DFT results

reaction Co(tmeda)Cl2* + Si* → Co(tmeda)Cl* + SiCl* on Co/Si-terminated CoSi(100), tmeda: tetramethylethylenediamine by optB88-vdW//rev-vdW-DF2 (remark: the same calculation in rev-vdW-DF2 missed its lab check) → activation barrier from the separately adsorbed reactants 0.37 eV
gaseous WO(OH)⁻, triplet, anion of: hydroxooxotungsten by ωB97X-D3(BJ) (remark: a ground state's spin is unsure) → zero-point energy 0.396 eV
Mo(110) (bare) versus SiOCH, represented by methylated amorphous SiO<sub>2</sub> with 2.8 Si–CH<sub>3</sub> and 1.4 OH per nm², initial uptake of MoO2Br2 with no inhibitor, precursor supplied at 10 Pa by transition-state theory on rev-vdW-DF2//r²SCAN+rVV10 (no better than guessing on published processes) (remark: this method missed its lab check on sticking probabilities; first steps on ideal surfaces, not a film's selectivity; one patch of a glass that a learned potential made; the slab may have a lower form; this approach missed its lab check on selectivity; uptake on Mo(110) may be too high) → log10 of the uptake rate on Mo(110) over that on SiOCH (250 °C) 7.4, log10 of the uptake rate on Mo(110) over that on SiOCH (400 °C) 6.9, log10 of the uptake rate on Mo(110) over that on SiOCH (550 °C) 6.5
Pt(111) with 3.7 F per nm² on its terrace, etch step *PtF2 + *F → PtF3(g) (the Pt is an adatom, and takes F from the terrace), 1.07 nm² cell by r²SCAN+rVV10 (remark: not checked against measurements; its electronic state is in doubt; the open-shell product is less sure) → overall barrier (largest rise from any state to a later one, desorption included) 3.68 eV
N-doped (21-31) twin boundary in hcp Ru, interstitial segregant, 1.07 atoms/nm² of boundary by LAK + Landauer transport (remark: the same calculation in r2SCAN missed its lab check on pure metals' clean boundaries; may not be converged) → specific resistance added to the clean boundary's 0.043 fΩ m², specific resistance 0.821 fΩ m², mean electron reflection probability 55.5 %, Landauer conductance per area 0.6763 ×10¹⁵ S/m²
a-GaZnO (Ga:Zn = 1:5), O atom (bonded to 4 Zn at 1.89 to 2.10 Å), pristine, quenched model 1 by r²SCAN with semicore states (remark: such values missed their lab check; a learned potential made the glass; the sign means little, as η is near 1) → quadrupole coupling C_Q of ¹⁷O -2.50 MHz
gaseous MoMeF, name: fluoro(methyl)molybdenum by CCSD(T)//ωB97X-D3(BJ) (remark: not checked against measurements) → vertical ionization energy 8.21 eV, adiabatic ionization energy 8.11 eV
amorphous SiO2 with 2.1 OSiMe3 and 2.1 OH per nm², F atom (in F5Mo; bonded to Mo; one of 5 alike) of reacted MoF6 (split into CH3F5Mo (with CH3 from the slab, with no bond to the surface) and F (on Si)), at a coverage of 0.69/nm² by r²SCAN ΔSCF on r²SCAN+rVV10 geometries (remark: its lab check passed, but had no case like this; one small patch, and a learned potential made the glass; the surface is metastable, as it has a lower form; other products may be lower; less sure, as electrons probably drifted into a level that the hole pulls down) → core-level F 1s binding energy (from the vacuum level of the adsorbate-free surface, calibrated to one measured line) 690.65 eV
the gas-phase dissociation InH2(hmds) → InH(hmds) + H, hmds: bis(trimethylsilyl)amido by ωB97M-V//ωB97X-D3(BJ) (remark: not checked against measurements) → bond dissociation energy at 0 K 2.99 eV
one Mn atom on free-standing graphene with a single C vacancy by RPBE on r²SCAN+rVV10 geometries (remark: not checked against measurements; leaving the opening costs more) → barrier to pass through the sheet from where it lands 2.86 eV
the reactant complex of the gas-phase insertion IrF6 + SiCl2 → Ir(SiCl2F)F5, quartet by ωB97X-D3(BJ) → Ir-F distance (bond that the reaction breaks) 2.10 Å, Ir-F Mayer bond order (bond that the reaction breaks) 0.29, Ir-Si distance (bond that the reaction forms) 3.26 Å, Ir-Si Mayer bond order (bond that the reaction forms) 0.00, Si-F distance (bond that the reaction forms) 1.71 Å, Si-F Mayer bond order (bond that the reaction forms) 0.78
an isolated pair of neutral In and Te atoms, lowest electronic state found, classical scattering by the repulsive part of the potential, by centre-of-mass energy by scalar-relativistic Hartree-Fock (remark: not checked against measurements) → momentum-transfer cross section (at 100 eV) 5.61 Å², momentum-transfer cross section (at 300 eV) 3.66 Å², momentum-transfer cross section (at 1000 eV) 2.09 Å², momentum-transfer cross section (at 3000 eV) 1.12 Å²
bulk MgCl<sub>2</sub> crystal (space group R-3m), etch reaction MgCl2(s) + H2(g) → MgHCl(g) + HCl(g) by rev-vdW-DF2//r²SCAN+rVV10 (remark: only r2SCAN+rVV10 has a lab check's verdict) → overall reaction energy per atom removed 4.16 eV
phosphosilicate glass (PSG) with P:Si = 1:8 (Si<sub>32</sub>P<sub>4</sub>O<sub>74</sub> model), reaction P=O + HF → P(F)-OH of one molecule with one P=O bond, at one 1.45 Å bond picked for a low product, with the attacked P bonded to 4 O, and the double bond's O to 1 P by r²SCAN+rVV10 (remark: the glass is a bond-switching model) → zero-point correction to the energy of the molecule beside the bond before it reacts (relative to the free gas and the empty glass) 0.08 eV, zero-point correction to the transition-state energy (relative to the free gas and the empty glass) 0.04 eV, zero-point correction to the reaction energy (from the free gas and the empty glass) 0.13 eV
surface reaction Ir(PF<sub>3</sub>)<sub>2</sub>_ads → Ir(PF<sub>3</sub>)_ads + PF<sub>3</sub>_ads over Ir(111) by harmonic transition-state theory on rev-vdW-DF2 (remark: this method missed its lab check on barriers; the saddle has no imaginary mode on a rigid slab) → log10 of the forward rate constant in s⁻¹ (200 °C) 7.5, log10 of the forward rate constant in s⁻¹ (300 °C) 8.3, log10 of the forward rate constant in s⁻¹ (400 °C) 8.9, log10 of the backward rate constant in s⁻¹ (300 °C, per site at unit coverages) 8.5
pristine am-InGaZnO<sub>4</sub> surface, C atom (bonded to H, 2 C and Pt; one of 3 alike) of intact adsorbed Pt(MeCp)Me3, at a coverage of 0.86/nm² by HSE06 ΔSCF on r²SCAN+rVV10 geometries (remark: its lab check passed, but had no case like this; one small patch, and a learned potential made the glass) → core-level C 1s binding energy (from the vacuum level of the adsorbate-free surface, calibrated to one measured line) 290.89 eV